Calculated properties

barium chromium oxide (Ba5Cr5O14) (space group P-3m1), fluorine incorporated on the oxygen sublattice (2-fold site), 1 in 14; HSE (remark: not the ground state); theoretical largest spacing between adjacent energy levels near the Fermi level: 2.255 eV; theoretical energy gap between occupied and unoccupied states: 2.255 eV; M_tot per cell: 13 Bohr magnetons; maximum atom-resolved spin moment: 2.583 Bohr magnetons
orthorhombic potassium metaniobate, bismuth incorporated on the niobium sublattice, 1 in 6; HSEsol; theoretical largest spacing between adjacent energy levels near the Fermi level: 2.724 eV; theoretical energy gap between occupied and unoccupied states: 2.724 eV